{"formula": "Hf4ZrMnSb2", "sg": "#140", "xc": "DFT-r2SCAN", "orbital-resolved DOS at E_F for Hf 5d (eV⁻¹ per Hf atom)": 0.79, "orbital-resolved DOS at E_F for Zr 4d (eV⁻¹ per Zr atom)": 1.06, "orbital-resolved DOS at E_F for Mn 3d (eV⁻¹ per Mn atom)": 0.62, "orbital-resolved DOS at E_F for Sb 5s (eV⁻¹ per Sb atom)": 0.015, "orbital-resolved DOS at E_F for Sb 5p (eV⁻¹ per Sb atom)": 0.094}
{"formula": "C4H16Cl4CuN2O2", "sg": "#15", "xc": "r²SCAN+rVV10", "hole effective mass along b [m_e]": 5.4, "a-axis hole mass m_h,a [m_e]": 7.1}
{"formula": "As2O2Cl6", "sg": "P21/c", "xc": "r²SCAN+rVV10", "avg. Bader charge (As) [e]": 2.25, "avg. Bader charge (O) [e]": -1.09, "avg. Bader charge (Cl) [e]": -0.39}
{"formula": "C18H6F10", "sg": "#2", "xc": "r²SCAN+rVV10", "m*_DOS (electrons) [m_e]": 5.7, "effective DOS N_c (T = 300 K) [per cm³]": 3.4e+20, "energy of the next conduction band above the lowest one [eV]": 1.19, "hole effective mass [m_e]": 1.4, "m_dh* [m_e]": 4.9, "effective density of states at the valence band edge at room temperature [per cm³]": 2.7e+20}